Simulation summary

Crystal & Symmetry & Case & Method & Remark & Result \\
\hline
tetragonal Ti$_{5}$VAu$_{2}$ intermetallic & P$\bar{4}$m2, #115 & - & r2SCAN+D3(BJ)-ATM & - & volume per atom 15.8 Å³/atom \\
In2Sb2TeSe5 & Pm & - & BEEF-vdW & - & formation energy -0.33 eV atom⁻¹ \\
rhombohedral In4 S1 Se3 & R3m, #160 & at 2 GPa & DFT (LDA) & without LO-TO splitting & highest-frequency Γ mode without LO–TO splitting 279 cm⁻¹ \\
tetragonal Nb$_{4}$W intermetallic & I4/m, #87 & +1.5% biaxial strain in the (001) plane & DFT (r2SCAN) & - & volume per atom 17.7 Å³/atom \\
cubic Ba2 Lu1 O6 P1 & Fm$\bar{3}$m, #225 & +0.8% biaxial strain in the (001) plane & DFT (r2SCAN) & without LO-TO splitting & highest-frequency Γ mode without LO–TO splitting 745 cm⁻¹ \\
orthorhombic Al3 As5 B2 & Imm2, #44 & - & PET-MAD-S 1.6 (machine-learned potential) & - & Debye temperature Θ$_{D}$ from the average sound velocity 473.4 K \\
cubic Fe$_{2}$NiSn intermetallic & F$\bar{4}$3m, #216 & - & DFT (r2SCAN) & - & lowest zone-center optical phonon frequency (negative if imaginary) 189.1 cm⁻¹ \\
cubic MnFeZn$_{2}$ intermetallic & Fm$\bar{3}$m, #225 & - & DFT-PBEsol & without LO-TO splitting & highest-frequency Γ mode without LO–TO splitting 268 cm⁻¹ \\
triclinic Al1 As6 B2 Ga1 In2 & P1, #1 & on the lattice of In2AlGaB2P6 & SCAN+rVV10 & - & theoretical lowest direct band-gap energy E$_{dir}$ 0.625 eV \\
tetragonal C1 Hf3 O2 & I4/mmm, #139 & on the lattice of Hf3CN2 & DFT (r2SCAN) & - & D(E) averaged from about 0.2 eV below to about 0.2 eV above E$_{F}$ 0.334 states/eV per atom; intraband plasma frequency ω$_{p}$ (isotropic average) 6.677 eV; unscreened plasma energy in the basal plane 7.671 eV; unscreened plasma frequency along c 4.004 eV; direction-averaged ρλ 9.230 10⁻¹⁶ Ω m²; ab-plane ρ × λ 7.403 10⁻¹⁶ Ω m² \\
trigonal CuZrSe$_{2}$ (copper zirconium selenide) & P$\bar{3}$m1, #164 & on the lattice of LiZrSe2 & DFT (r2SCAN) & - & mean distance to the closest neighbouring atom 2.711 angstrom; avg. NN distance at the Cu site (6 neighbors) 2.692 angstrom \\
tetragonal CaLa$_{2}$Zn$_{3}$ intermetallic & P4/mmm, #123 & - & DFT (LDA) & - & D(E) averaged from about 0.2 eV below to about 0.2 eV above E$_{F}$ 0.806 states/eV per atom \\